C16Cl8N2 in P-1; PET-OMat-S+D3(BJ) (machine-learned potential) (remark: without LO-TO splitting); top zone-centre optical mode 2240 cm⁻¹
Pd5Ag2Sb in I4/mmm; PET-OMat-S (machine-learned potential) (remark: without LO-TO splitting); top zone-centre optical mode 192 cm⁻¹
BiAuCa in P6_3/mmc; rev-vdW-DF2 (remark: without LO-TO splitting); top zone-centre optical mode 178 cm⁻¹
In2CaGe in Fm-3m; PET-OMAD-S (machine-learned potential) (remark: without LO-TO splitting); top zone-centre optical mode 167 cm⁻¹
Ba4Zn6TlSiSn8 in I-42m; PET-OMat-S (machine-learned potential) (remark: without LO-TO splitting); top zone-centre optical mode 226 cm⁻¹
InCoMn in I4mm; PET-OMat-S (machine-learned potential) (remark: without LO-TO splitting); top zone-centre optical mode 232 cm⁻¹
Au2MgCaSi2 in P-3m1; PET-OMat-S (machine-learned potential) (remark: without LO-TO splitting); top zone-centre optical mode 279 cm⁻¹
La3Co2O7 in I4/mmm; MACE-MPA-0 (machine-learned potential) (remark: without LO-TO splitting); top zone-centre optical mode 480 cm⁻¹
SnAg5 in R32; PET-OMat-S (machine-learned potential) (remark: without LO-TO splitting); top zone-centre optical mode 152 cm⁻¹
Zn5CdSe4Te2 in P31m; SevenNet-l3i5 (machine-learned potential) (remark: without LO-TO splitting); top zone-centre optical mode 199 cm⁻¹
ZnPbSTe in I-4m2; SevenNet-l3i5 (machine-learned potential) (remark: without LO-TO splitting); top zone-centre optical mode 250 cm⁻¹
MoRu4Al3 in P4/mmm; HISS (remark: without LO-TO splitting); top zone-centre optical mode 404 cm⁻¹